ordered Mg0.75Zn0.25O in P2/m, Ga substituting for Zn, 1 in 4 by PBEsol → calculated largest gap near E_F 2.321 eV, calculated HOMO-LUMO gap 0.000 eV
Ta3NbAs6P2 in Cm by PBE → density ρ 8.903 g/cm3, nearest-neighbor distance averaged over all atoms 2.588 Å, lattice constant a 9.300 Å, lattice constant b 3.379 Å, lattice parameter c 13.73 Å, interaxial angle β in the conventional cell 97.26 °
silicon monoarsenide (SiAs), 2D sheet by HSE06 → calculated energy band gap 2.39 eV
MoRu in P-6m2, (11-20) surface, 6.8 Å film by r2SCAN+SOC (remark: doubtful: it includes the strain energy of another functional's geometry) → surface formation energy 2.82 J/m2
NbRuAl2 in I-4m2, (100) surface, 5.9 Å film by PBEsol → density of electronic states g(E) within roughly 0.2 eV on either side of the Fermi level 0.588 states/eV per atom
2H-carborundum, (10-10) face, 10.7 Å film, hydrogen-capped by PBEsol+D3(BJ) → ionization potential (IP) 4.92 eV
ordered Cd0.25Mg0.75O in Amm2 by PBEsol → lattice constant a 3.326 Å, lattice constant b 7.903 Å, lattice parameter c 8.221 Å
TlAlPAs in P3m1, (11-20) surface, 8.2 Å film by HSE06+D3(BJ) → calculated energy band gap 1.55 eV
ordered Si0.5Ge0.5C in P-4m2 by r2SCAN → calculated largest gap near E_F 1.767 eV, calculated HOMO-LUMO gap 1.767 eV
antifluorite dilithium selenide, I substituting for Se, 1 in 16 by MS2 (remark: doubtful) → total magnetization of the cell 0.110 Bohr magnetons, largest single-site spin moment (m_max) 0.001 Bohr magnetons
vacancy-ordered double perovskite cesium hexachlorotellurate(IV) by PBE+D3(BJ) → directional harmonic mean hole mass ⟨1/m_h*⟩⁻¹ 2.228 m_e
MgTa2O6 in P42/mnm, (001) surface, 13.8 Å film by LDA → electron affinity 5.21 eV
Hf2Ti3CN4 in R-3m, Zr substituting for Hf, 25% Zr by r2SCAN → density of electronic states g(E) within roughly 0.4 eV on either side of the Fermi level 0.363 states/eV per atom
magnesium telluride (MgTe) in Cmc21, Bi substituting for Te, under +1.5% of biaxial strain in the (10-10) plane, 1 in 16 by vdW-DF-cx → calculated largest gap near E_F 1.698 eV, calculated HOMO-LUMO gap 0.224 eV [observed: undoped MgTe (phase not stated): band gap 3.49 eV]
SnPb2SeTe2 in P-3m1, (10-10) surface, 11.5 Å film by HSE06 → calculated direct band gap 0.713 eV
Sn2PtS3Se3 in Cm by PBE → electron effective mass m* 0.74 m_e